Computed values

| Crystal | System | Functional | Remark | Result |
|---|---|---|---|---|
| Ga substituting for Si near the Si3N4/GaN interfaces on both polar faces | 4.0 Å from the Ga-face GaN (0001) interface (interface 1) into the amorphous Si3N4, bonded to 4 N | TASK | one site in one model; one charge is only metastable; the glass itself may hold the carrier; the same calculation in HSE06 missed its lab check | (0/-1) charge transition level above the VBM of GaN 0.39 eV |
| V_Ga near the interface of Al2SiO5 with the (0001) face of GaN | 0.8 Å into GaN from interface 1, Ga-face GaN (0001) / Al2SiO5, mixed 3 N, 1 O coordination | DFT (r2SCAN) | one site in one model; the same calculation in HSE06 missed its lab check | (+1/-1) charge transition level above the VBM of GaN 0.62 eV; (-1/-2) charge transition level above the VBM of GaN 1.41 eV; (-2/-3) charge transition level above the VBM of GaN 2.07 eV |
| Ga-site vacancy close to the interface of SiO2 on the polar GaN faces | 6.0 Å into the GaN from interface 1 (Ga-face (0001) GaN against SiO2), site bonded to 4 N | HISS | one site in one model; not converged with the cell's size; an unsure charge correction; the same calculation in HSE06 missed its lab check | (-1/-2) charge transition level above the VBM of GaN 2.16 eV; (-2/-3) charge transition level above the VBM of GaN 2.63 eV |
| Ga substituting for Al near the interface of Al2O3 on GaN(0001) | 4.9 Å from the N-face GaN (000-1) interface (interface 2) into the amorphous Al2O3, bonded to 5 O | HISS | one site in one model; one charge is only metastable; includes a wider rearrangement of the stack; the same calculation in HSE06 missed its lab check | (0/-1) charge transition level above the VBM of GaN 5.77 eV |
| N vacancy near the interface of pseudomorphic Al0.5Ga0.5N on GaN(0001) | 3.5-Å depth in Al0.5Ga0.5N relative to interface 1, where Al0.5Ga0.5N meets the (0001) Ga-face of GaN, 2 bonds to Al and 2 to Ga | TASK | one site in one model; the same calculation in HSE06 missed its lab check | (+3/+1) charge transition level above the VBM of GaN 0.15 eV; (+1/0) charge transition level above the VBM of GaN 2.90 eV |
| near-interface N vacancy in HfO2/GaN(0001) | 4.1 Å inside GaN from its Ga-polar (0001) interface with HfO2 (interface 1), bonded to 4 Ga | HISS | one site in one model; a metastable level in HSE06; the same calculation in HSE06 missed its lab check | (+3/+2) charge transition level above the VBM of GaN 1.03 eV; (+2/+1) charge transition level above the VBM of GaN 0.92 eV; (+1/0) charge transition level above the VBM of GaN 3.57 eV; (0/-1) charge transition level above the VBM of GaN 3.54 eV |
| a Ga vacancy near the interface of pseudomorphic Al0.25Ga0.75N on GaN(0001) | 1.0 Å into the Al0.25Ga0.75N from interface 2, the N face, (000-1), of GaN against Al0.25Ga0.75N, at a site bonded to 4 N | TASK | one site in one model; one charge is only metastable; the defect moves or rebonds away from this site; not converged with the cell's size; the same calculation in HSE06 missed its lab check | (+4/+3) charge transition level above the VBM of GaN -0.52 eV |